Hf2CBi (P6_3/mmc), (11-20) surface plane | r2SCAN (remark: on (11−20), N next to Hf, H to Bi and Hf) | dissociative chemisorption energy of NH3 with fragments on neighbouring sites at the r²SCAN level -2.26 eV
Ba2Zn3Si (Fmmm), (111) surface plane | r2SCAN (remark: on (111), nearest to Si and Zn) | dissociative chemisorption energy of NH3 with fragments on neighbouring sites at the r²SCAN level -0.80 eV
BaCaBi3 (Pnna), (110) surface plane | r2SCAN (remark: on (110), N next to Ba and Ca, H to Bi) | dissociative chemisorption energy of NH3 with fragments on neighbouring sites at the r²SCAN level 0.01 eV
BaAu3In3 (Pmmn), (121) surface plane | r2SCAN (remark: on (121), N next to Ba and In, H to Au and Ba) | dissociative chemisorption energy of NH3 with fragments on neighbouring sites at the r²SCAN level 0.30 eV
NaCl-type HoP, (100) surface plane | r2SCAN (remark: on (100), N next to Ho, H to Ho and P) | dissociative chemisorption energy of NH3 with fragments on neighbouring sites at the r²SCAN level 0.48 eV
AgZn2Al (R-3m), (10-14) surface plane | r2SCAN (remark: on (10−14), N next to Al, H to Al and Zn) | dissociative chemisorption energy of NH3 with fragments on neighbouring sites at the r²SCAN level 0.14 eV
Gd3AlC (Pm-3m), (100) surface plane | r2SCAN (remark: on the Gd2C side of (100), N next to Gd, H to C) | dissociative chemisorption energy of NH3 with fragments on neighbouring sites at the r²SCAN level -1.72 eV
antiperovskite Mn3ZnN (Pm-3m), (100) surface plane | r2SCAN (remark: on the MnZn side of (100), next to Mn and Zn) | dissociative chemisorption energy of NH3 with fragments on neighbouring sites at the r²SCAN level -0.85 eV
KMg2Cd2As3 (R-3m), (0001) surface plane | r2SCAN (remark: on (0001), N next to K, H to As) | dissociative chemisorption energy of NH3 with fragments on neighbouring sites at the r²SCAN level 1.15 eV
antiperovskite La3AlN (Pm-3m), (100) surface | r2SCAN (remark: on the La2N side of (100), N next to La, H to N) | dissociative chemisorption energy of NH3 with fragments on neighbouring sites at the r²SCAN level -0.98 eV
Er2SbSe (Pmmn), (010) surface | r2SCAN (remark: on (010), next to Er) | dissociative chemisorption energy of NH3 with fragments on neighbouring sites at the r²SCAN level -0.17 eV
Na2ZnGe3 (Cm), (20-1) surface | r2SCAN (remark: on the Na side of (20−1), N next to Na and Zn, H to Ge) | dissociative chemisorption energy of NH3 with fragments on neighbouring sites at the r²SCAN level -0.15 eV
CeMnSi (P4/nmm), (001) surface | r2SCAN (remark: on (001), next to Ce) | dissociative chemisorption energy of NH3 with fragments on neighbouring sites at the r²SCAN level -1.76 eV
CaNiAl4 (Cmcm), (010) surface plane | r2SCAN (remark: on (010), next to Al and Ca) | dissociative chemisorption energy of NH3 with fragments on neighbouring sites at the r²SCAN level -1.30 eV
Ti4NbN5 (I4/m), (310) surface plane | r2SCAN (remark: on (310), N next to Ti, H to N) | dissociative chemisorption energy of NH3 with fragments on neighbouring sites at the r²SCAN level 0.04 eV
NbCoSn half-Heusler, (110) surface plane | r2SCAN (remark: on (110), next to Co and Nb) | dissociative chemisorption energy of NH3 with fragments on neighbouring sites at the r²SCAN level -1.79 eV
InMo3Te3 (P63/m), (10-10) surface | r2SCAN (remark: on (10−10), next to In) | dissociative chemisorption energy of NH3 with fragments on neighbouring sites at the r²SCAN level 0.90 eV
SrCu4Si (Cmmm), (010) surface plane | r2SCAN (remark: on the SrSi side of (010), N next to Sr, H to Si) | dissociative chemisorption energy of NH3 with fragments on neighbouring sites at the r²SCAN level -0.64 eV
PrCuGe2 (Cmcm), (131) surface plane | r2SCAN (remark: on (131), N next to Cu and Pr, H to Ge) | dissociative chemisorption energy of NH3 with fragments on neighbouring sites at the r²SCAN level -0.29 eV
Ti5Te4 (I4/m), (110) surface plane | r2SCAN (remark: on (110), next to Ti) | dissociative chemisorption energy of NH3 with fragments on neighbouring sites at the r²SCAN level 0.34 eV
ZrTaC2 (R-3m), (10-14) surface plane | r2SCAN (remark: on (10−14), N next to Zr, H to C) | dissociative chemisorption energy of NH3 with fragments on neighbouring sites at the r²SCAN level -0.31 eV
Mn2FeAl3 (P4/mmm), (103) surface | r2SCAN (remark: on (103), N next to Mn, H to Al and Mn) | dissociative chemisorption energy of NH3 with fragments on neighbouring sites at the r²SCAN level -0.85 eV
InTi4N3 (P6_3/mmc), (10-10) surface plane | r2SCAN (remark: on (10−10), next to Ti) | dissociative chemisorption energy of NH3 with fragments on neighbouring sites at the r²SCAN level -1.88 eV | r2SCAN transition-state energy for NH3 dissociation -0.027 eV
Ti5CN4 (R-3m), (10-110) surface plane | r2SCAN (remark: on (1 0 −1 10), N next to Ti, H to N) | dissociative chemisorption energy of NH3 with fragments on neighbouring sites at the r²SCAN level 0.16 eV